Computed values

Compound & System & Theory & Remark & Result \\
\hline
α-cristobalite SiO2(101) surface with 4.9 single silanol groups/nm² & reaction Ge-O-H* + SiMe3(NMe2) → Ge-O-SiMe3* + HNMe2 (next cycle's ligand exchange; following O-H* + GeCl4 → O-GeCl3* + HCl and then O-GeCl3* + H2O → O-GeCl2(OH)* + HCl and then O-GeCl2(OH)* + H2O → O-GeCl(OH)2* + HCl and then O-GeCl(OH)2* + H2O → O-Ge(OH)3* + HCl; the grafted Ge is bonded to one O of the surface), cell area 1.63 nm² & HSE06-D3(BJ)//r2SCAN+rVV10 with a ωB97M-V cluster correction & r2SCAN+rVV10 missed its lab check on barriers & activation barrier (from the adsorbed state) 0.62 eV; transition-state energy (relative to the separated reactants) -0.38 eV; reverse barrier (from the adsorbed products) 0.99 eV \\
H-covered Ge(110) & reaction GeH3SiH3(g) + H* → GeH3* + SiH4(g) (exchange with a surface group; the molecule's Ge atom gives one of its own H atoms to the leaving group, and takes the surface's) at a surface Ge atom, 1.36 nm² supercell & rev-vdW-DF2//r2SCAN+rVV10 & not checked against measurements & activation barrier (from the adsorbed state) 1.36 eV; transition-state energy (relative to the separated reactants) 1.12 eV; reverse barrier (from the adsorbed products) 1.65 eV; overall barrier (largest rise from any state to a later one, desorption included) 1.36 eV \\
NH2/H-terminated Si(100)-(2×1) (one of each per dimer, all NH2 on the same side of the dimer row) & reaction N-H* + AlCl3 → N-AlCl2* + HCl (first ligand exchange), cell area 1.18 nm² & HSE06-D3(BJ)//r2SCAN+rVV10 & r2SCAN+rVV10 missed its lab check on barriers; the saddle may be that of another motion & activation barrier (from the adsorbed state) 0.94 eV; transition-state energy (relative to the separated reactants) -1.27 eV; reverse barrier (from an intermediate) 0.37 eV; overall barrier (largest rise from any state to a later one, desorption included) 1.32 eV \\